First-principles data

Q: What does r2SCAN give for TiAs₂O₇ (P2₁/c) (calculated at 300 K)?
A: The upper cut-off frequency enclosing 50% of the integrated spectral thermal conductivity κ(ω) is 56 cm^-1 and the upper cut-off frequency enclosing 90% of the integrated spectral thermal conductivity κ(ω) is 225 cm^-1.

Task: estimate the r2SCAN+U result for MnVSbO₆ (Pbcn) (calculated at 300 K).
Answer: upper cut-off frequency enclosing 50% of the integrated spectral thermal conductivity κ(ω) 78 cm^-1 and upper cut-off frequency enclosing 90% of the integrated spectral thermal conductivity κ(ω) 201 cm^-1

Q: What does r2SCAN give for MgSnN2 (I-42d) (at 300 K)?
A: The upper cut-off frequency enclosing 50% of the integrated spectral thermal conductivity κ(ω) is 69 cm^-1 and the upper cut-off frequency enclosing 90% of the integrated spectral thermal conductivity κ(ω) is 147 cm^-1.

Task: estimate the r2SCAN result for Cu₂ZnSiTe₂S₂ (Fmm2) (calculated at 600 K).
Answer: upper cut-off frequency enclosing 50% of the integrated spectral thermal conductivity κ(ω) 36 cm^-1 and upper cut-off frequency enclosing 90% of the integrated spectral thermal conductivity κ(ω) 58 cm^-1

Task: estimate the r2SCAN result for CuRu2(P2O7)2 (P-1) (at 600 K).
Answer: upper cut-off frequency enclosing 50% of the integrated spectral thermal conductivity κ(ω) 65 cm^-1 and upper cut-off frequency enclosing 90% of the integrated spectral thermal conductivity κ(ω) 234 cm^-1

Task: estimate the r2SCAN result for SnAs₂O₄ (P2₁/c) (calculated at 300 K).
Answer: upper cut-off frequency enclosing 50% of the integrated spectral thermal conductivity κ(ω) 30 cm^-1 and upper cut-off frequency enclosing 90% of the integrated spectral thermal conductivity κ(ω) 387 cm^-1

Task: estimate the r2SCAN result for Ca₂AlSbO₆ (P2₁/c) (calculated at 300 K).
Answer: upper cut-off frequency enclosing 50% of the integrated spectral thermal conductivity κ(ω) 89 cm^-1 and upper cut-off frequency enclosing 90% of the integrated spectral thermal conductivity κ(ω) 265 cm^-1

Task: estimate the r2SCAN result for the zinc beryllium telluride ZnBe₃Te₄ (P4̄3m) (calculated at 600 K).
Answer: upper cut-off frequency enclosing 50% of the integrated spectral thermal conductivity κ(ω) 53 cm^-1 and upper cut-off frequency enclosing 90% of the integrated spectral thermal conductivity κ(ω) 111 cm^-1

Task: estimate the r2SCAN result for delafossite LuAgO2 (R-3m) (at 600 K).
Answer: upper cut-off frequency enclosing 50% of the integrated spectral thermal conductivity κ(ω) 73 cm^-1 and upper cut-off frequency enclosing 90% of the integrated spectral thermal conductivity κ(ω) 196 cm^-1

Task: estimate the r2SCAN result for ZnAlPS (R3m) (calculated at 600 K).
Answer: upper cut-off frequency enclosing 50% of the integrated spectral thermal conductivity κ(ω) 56 cm^-1 and upper cut-off frequency enclosing 90% of the integrated spectral thermal conductivity κ(ω) 170 cm^-1

Task: estimate the r2SCAN result for the calcium aluminum arsenide Ca₃Al₂As₄ (Pnnm) (calculated at 600 K).
Answer: upper cut-off frequency enclosing 50% of the integrated spectral thermal conductivity κ(ω) 61 cm^-1 and upper cut-off frequency enclosing 90% of the integrated spectral thermal conductivity κ(ω) 159 cm^-1

Q: What does r2SCAN give for kieserite (MgSO₄·H₂O) (calculated at 300 K)?
A: The upper cut-off frequency enclosing 50% of the integrated spectral thermal conductivity κ(ω) is 77 cm^-1 and the upper cut-off frequency enclosing 90% of the integrated spectral thermal conductivity κ(ω) is 212 cm^-1.